DFT results

[r²SCAN+U] Mn2CrO5 (P2/c): Mn–O nearest-neighbor distance = 1.82 Å, Cr–O nearest-neighbor distance = 1.94 Å
[r²SCAN+U] Ba₅Mo₂O₁₀ (Cc): Mo–O nearest-neighbor distance = 1.83 Å, Ba–O nearest-neighbor distance = 2.47 Å